[r2SCAN] ScNiBC [P4/nmm, #129]: E_f = -0.64 eV atom⁻¹
[r2SCAN+rVV10] AgIn₃As₂Se₂ [P4̄m2, #115]: mass per unit volume = 5.66 g cm⁻³, E_compound − E_competing phases = 11 meV per atom, cohesive energy (E_coh) = 3.25 eV atom⁻¹, DOS(E_F) = 0.00 per eV per atom
[linear response in r2SCAN] L21 YPd₂In: electron-phonon coupling constant λ (r2SCAN) = 0.62
[r2SCAN] NaLiZn₃O₄ [Cm, #8]: E_f = -1.67 eV atom⁻¹
[G0W0 from r2SCAN] MnP-type PdGe [Pnma], start: r²SCAN: inelastic lifetime τ of 2 eV electrons in the G0W0 approximation = 10.7 fs, electron IMFP at 2 eV (G0W0) = 8.8 nm, G0W0 hole lifetime at 2 eV = 14.1 fs, G0W0 hole inelastic mean free path at 2 eV = 6.2 nm, electron IMFP at 5 eV (G0W0) = 1.5 nm
[r2SCAN, without spin-orbit coupling, over all directions] Sr3P2O2S6 [C2/m]: average electron effective mass = 0.74 m0
[r2SCAN+rVV10] CdBeS₂ [I4̄2d, #122], (102) surface: surface energy γ = 0.67 J m-2
[r2SCAN] Ca₃Sc₄O₉ [R32, #155]: shear modulus G = 65 GPa, modulus of elasticity = 169 GPa
[r2SCAN, from the optical spectrum] Zr3N [R-3c]: free-carrier plasma energy = 3.06 eV
[HSE06+D3] ZnInSbTe [R3m, #160]: magnetic moment per atom = 0.00 μ_B/atom
[r2SCAN] CaVF₅ [C2/c, #15]: volume per atom = 14.4 Å³/atom
[phonons at Γ and the response to a field (r2SCAN+rVV10)] chalcopyrite CuAlS₂: zero-frequency dielectric constant ε(0) given to AMSET = 7.9, effective polar optical phonon energy ħω_po = 54 meV
[Boltzmann equation in r2SCAN, with Sr's mass set to 40.1] antiperovskite Sr₃BiN, temperature: 300, grain: 50, mass of: Sr, mass: 40.1: average lattice thermal conductivity at 300 K for a grain size of 50 nm (BTE, r2SCAN, atomic mass of one element modified) = 2.59 W/mK
[r2SCAN] LaO(O₂) [Cmcm, #63]: volume per atom = 13.5 Å³/atom
[r2SCAN+rVV10] Hf₂ZnN [Cmcm, #63]: calculated bandgap = 0.00 eV
[HSE06] ErNbO₄ [C2/c, #15] (remark: 4f levels left out): calculated smallest direct gap = 5.39 eV, calculated E_gap with SO coupling = 5.22 eV